With r2SCAN molecular dynamics, we obtain for one impact of a neutral 25 eV He atom on fluorinated m-HfO2(-111) slab with F coverage of 18.3 nm⁻² (incident along the normal, on a line that passes 1.14 Å from F 1.0 Å above the top and 1.30 Å from Hf 0.5 Å below the top, slab at 0 K, depths below the host's highest atom, negative above it) (remark: one trajectory, not a mean) a projectile nearest-neighbour distance after 12.3 fs of 1.54 Å, a projectile nearest-neighbour distance after 14.4 fs of 1.59 Å, a projectile nearest-neighbour distance after 34.6 fs of 1.28 Å, a projectile nearest-neighbour distance after 43.3 fs of 1.68 Å, a projectile nearest-neighbour distance after 107.4 fs of 1.47 Å and a projectile nearest-neighbour distance after 182.8 fs of 1.51 Å. Calculations on one impact of a neutral 50 eV Ar atom on Si(111) with one chemisorbed chlorine atom on every atop site (incident along the normal, aimed at a point 0.1 Å from the highest Si atom, on a line that passes 0.10 Å from Cl 2.1 Å above the top and 0.10 Å from Si at the top, slab at 0 K, depths below the host's highest atom, negative above it) with r2SCAN molecular dynamics (remark: one trajectory, not a mean) yield a projectile nearest-neighbour distance after 47.3 fs of 3.45 Å, a projectile nearest-neighbour distance after 72.2 fs of 3.36 Å, a projectile nearest-neighbour distance after 98.8 fs of 3.34 Å, a projectile nearest-neighbour distance after 123.9 fs of 3.45 Å, a projectile nearest-neighbour distance after 150.9 fs of 3.69 Å and a projectile nearest-neighbour distance after 177.9 fs of 4.06 Å. With r2SCAN molecular dynamics, we obtain for one impact of a neutral 25 eV Ar atom on SiO2(101) (α-cristobalite) with a surface Cl density of 4.9 nm⁻² (incident along the normal, on a line that passes 1.52 Å from Cl 1.5 Å above the top and 1.48 Å from Si 0.5 Å below the top, slab at 0 K, depths below the host's highest atom, negative above it) (remark: one trajectory, not a mean) a projectile nearest-neighbour distance after 34 fs of 2.30 Å, a projectile nearest-neighbour distance after 42 fs of 2.39 Å, a projectile nearest-neighbour distance after 58.5 fs of 2.17 Å, a projectile nearest-neighbour distance after 83.8 fs of 2.19 Å, a projectile nearest-neighbour distance after 115.4 fs of 2.16 Å and a projectile nearest-neighbour distance after 198.5 fs of 2.58 Å.